DFT results

tetragonal Ba$_{2}$SrCaPt in #123 was studied in DFT (r2SCAN), where its bulk resistivity times mean free path along the axis where the product is largest equals 31.8 ×10⁻¹⁶ Ω m².